First-principles data

Task: estimate the HSE12 result for InGa2PAs2 (Imm2).
Answer: computed smallest direct gap 1.431 eV

Q: What does DFT-HSE06 give for MgOF (No. 12)?
A: The computed smallest direct gap is 6.617 eV.

Task: estimate the DFT-HSE06 result for SnSi$_{3}$ (No. 12).
Answer: computed smallest direct gap 0.789 eV

Task: estimate the DFT-HSE06 result for hexagonal germanium oxide ([1$\bar{1}$00]–[11$\bar{2}$0] shear strain: +6.75%).
Answer: computed smallest direct gap 5.434 eV
As measured, unstrained GeO2 (hexagonal, quartz type, P3121) has a band gap of 6.6 eV.

Task: estimate the DFT-r2SCAN result for MgCdSTe (No. 25) (under biaxial strain of -1.5% in the (001) plane).
Answer: computed smallest direct gap 1.498 eV

Task: estimate the HISS result for Al$_{3}$Ga$_{2}$Sb$_{2}$As$_{3}$ (No. 8) (biaxially strained by +1% in the (001) plane, cell otherwise fixed).
Answer: computed smallest direct gap 1.940 eV, E$_{strain}$ 2.614 meV per atom and mean in-plane stress (negative in compression) 1.646 GPa

Q: What does DFT-r2SCAN give for β-barium fluorozirconate (under biaxial strain of +1.5% in the (001) plane)?
A: The computed smallest direct gap is 7.149 eV.

Q: What does DFT-HSE06 give for Li2Mg2TlGaO6 (C2)?
A: The computed smallest direct gap is 3.628 eV.